{"formula": "Co8N", "sg": "Fm-3m", "xc": "r2SCAN", "shear modulus [GPa]": 101, "modulus of elasticity in tension [GPa]": 262}
{"formula": "V4O5", "sg": "I4/m", "xc": "r2SCAN+U", "shear modulus [GPa]": 106, "modulus of elasticity in tension [GPa]": 266}
{"formula": "zinc-blende beryllium polonide", "sg": "F-43m", "xc": "r2SCAN+rVV10", "shear modulus [GPa]": 35, "modulus of elasticity in tension [GPa]": 86}
{"formula": "NaBH4 (sodium tetrahydridoborate)", "sg": "Pnma", "xc": "r2SCAN", "shear modulus [GPa]": 13, "modulus of elasticity in tension [GPa]": 33}
{"formula": "NiZn3", "sg": "I4/mmm", "xc": "r2SCAN", "shear modulus [GPa]": 37, "modulus of elasticity in tension [GPa]": 101}
{"formula": "Ti3WN4", "sg": "Pm-3m", "xc": "r2SCAN", "shear modulus [GPa]": 173, "modulus of elasticity in tension [GPa]": 441}
{"formula": "C6H8O2N3Cl", "sg": "P21/c", "xc": "r2SCAN+D4", "shear modulus [GPa]": 6, "modulus of elasticity in tension [GPa]": 15}
{"formula": "GeTe2 (germanium ditelluride)", "sg": "I-42d", "xc": "r2SCAN+rVV10", "shear modulus [GPa]": 10, "modulus of elasticity in tension [GPa]": 24}